rhombohedral Ta<sub>4</sub>N<sub>3</sub> [R-3m, no. 166] / r2SCAN meta-GGA / magnetization M 0.00 μB/atom
monoclinic Ca<sub>8</sub>Ge<sub>15</sub>RuO<sub>40</sub> [Pm, no. 6] / r2SCANh (remark: the magnetic order is undecided) / magnetization M 0.03 μB/atom
orthorhombic Ba<sub>3</sub>SiO [Cmcm, no. 63] / r2SCAN+rVV10 / magnetization M 0.00 μB/atom
Cr4BeB4 [C2/m] / r2SCAN meta-GGA / magnetization M 0.00 μB/atom
tetragonal Al<sub>2</sub>InZr [P4/mmm, no. 123] / r2SCAN meta-GGA / magnetization M 0.00 μB/atom
orthorhombic Pa<sub>3</sub>AsN<sub>4</sub> [Cmcm, no. 63] / r2SCAN meta-GGA / magnetization M 0.00 μB/atom
orthorhombic Y<sub>2</sub>Lu<sub>2</sub>C<sub>3</sub> [Cmmm, no. 65] / r2SCAN+rVV10 (remark: the magnetic order is undecided) / magnetization M 0.12 μB/atom
tetragonal Ga<sub>5</sub>Nb<sub>2</sub>Ge [P-4m2, no. 115] / r2SCAN meta-GGA / magnetization M 0.00 μB/atom
tetragonal MoTaC [P4/nmm, no. 129] / revTPSS / magnetization M 0.00 μB/atom
rhombohedral SnGeO<sub>3</sub> [R-3, no. 148] / r2SCAN+rVV10 / magnetization M 0.00 μB/atom
monoclinic Sr<sub>5</sub>O<sub>6</sub> [C2/m, no. 12] / HSEsol / magnetization M 0.00 μB/atom
rhombohedral Pt<sub>3</sub>La<sub>2</sub>NaAs<sub>3</sub> [R-3c, no. 167] / r2SCAN meta-GGA / magnetization M 0.00 μB/atom
monoclinic TaBaN<sub>2</sub> [P2<sub>1</sub>/m, no. 11] / r2SCAN+rVV10 / magnetization M 0.00 μB/atom
tetragonal Ni<sub>4</sub>Co<sub>2</sub>Th<sub>2</sub>CsSi<sub>4</sub>As<sub>2</sub> [I4/mmm, no. 139] / r2SCAN meta-GGA (remark: the magnetic order is undecided) / magnetization M 0.12 μB/atom
rhombohedral NbNiBa<sub>2</sub>O<sub>6</sub> [R-3m, no. 166] / r2SCAN+U (remark: the magnetic order is undecided) / magnetization M 0.10 μB/atom
cubic Yb [Fm-3m, no. 225] / r2SCAN meta-GGA / magnetization M 0.00 μB/atom
orthorhombic Pb<sub>3</sub>GeO<sub>5</sub> [Pmc2<sub>1</sub>, no. 26] / r2SCAN meta-GGA / magnetization M 0.00 μB/atom
monoclinic Sc<sub>5</sub>C<sub>2</sub>O<sub>3</sub> [C2/m, no. 12] / r2SCAN meta-GGA / magnetization M 0.00 μB/atom
ScNi3Cu2 [R3m] / r2SCAN meta-GGA / magnetization M 0.00 μB/atom
orthorhombic Zn<sub>3</sub>Ni<sub>8</sub>MnN<sub>3</sub> [Pmmm, no. 47] / r2SCAN meta-GGA (remark: the magnetic order is undecided) / magnetization M 0.08 μB/atom
orthorhombic RuAgBa<sub>2</sub>O<sub>6</sub> [Pmc2<sub>1</sub>, no. 26] / r2SCAN meta-GGA / magnetization M 0.00 μB/atom
orthorhombic In<sub>5</sub>Gd<sub>3</sub> [Cmcm, no. 63] / r2SCAN meta-GGA / magnetization M 0.00 μB/atom
tetragonal Ta<sub>7</sub>Ba<sub>4</sub>O<sub>15</sub> [P4/mmm, no. 123] / r2SCAN meta-GGA / magnetization M 0.00 μB/atom
Ac3InO [Pm-3m] / revTPSS / magnetization M 0.00 μB/atom
orthorhombic InNb<sub>8</sub>Hf<sub>4</sub>Si<sub>12</sub>Sb<sub>8</sub>Te<sub>4</sub> [Cmmm, no. 65] / r2SCAN+rVV10 / magnetization M 0.00 μB/atom
orthorhombic Gd<sub>3</sub>SbO<sub>7</sub> [Cmcm, no. 63] / r2SCAN meta-GGA (remark: the magnetic order is undecided) / magnetization M 0.00 μB/atom
trigonal Nb<sub>16</sub>Li<sub>13</sub>O<sub>32</sub> [P-3m1, no. 164] / r2SCAN meta-GGA / magnetization M 0.00 μB/atom
orthorhombic InSe [Pnnm, no. 58] / r2SCAN meta-GGA / magnetization M 0.00 μB/atom
rhombohedral Ru<sub>4</sub>Ba<sub>7</sub>O<sub>15</sub>Cl<sub>2</sub> [R-3m, no. 166] / r2SCAN meta-GGA (remark: the magnetic order is undecided) / magnetization M 0.07 μB/atom
orthorhombic ScH<sub>2</sub>Br [Pca2<sub>1</sub>, no. 29] / r2SCAN meta-GGA / magnetization M 0.00 μB/atom
Ti2GeO6 [Pnnm] / HSE06 hybrid DFT / magnetization M 0.00 μB/atom
LiFe2Al [I4/mmm] / r2SCAN meta-GGA (remark: the magnetic order is undecided) / magnetization M 0.00 μB/atom